At the MACE-MPA-0+D3(BJ) (machine-learned potential) level, a two-dimensional (2D) nanosheet of ZrSSe [P3m1] (4 layers thick) shows a cleaving energy of 0.4 J/m2.
According to r2SCAN, Li₅Al₄(112̄0) surface [P3̄m1] (4.5 Å thick layer) (remark: doubtful: it includes the strain energy of another functional's geometry) has a surface formation energy of 0.7 J/m2.
At the PBE+D3(BJ) level, a two-dimensional (2D) nanosheet of 6R-tantalum(IV) selenide (3 layers thick) shows a density of states within about 0.2 eV of the Fermi energy of 0.603 states/eV per atom.
At the PBEsol level, sulfur substituting for selenium in ZrSiSe (zirconium silicon selenide) [P4/nmm] (1 out of 8) shows a cell length a of 3.581 angstrom, a c-axis length of 8.321 angstrom, an average bond length at the dopant site (4 nearest neighbors) of 2.661 angstrom and a change in average atomic volume of -0.915 %.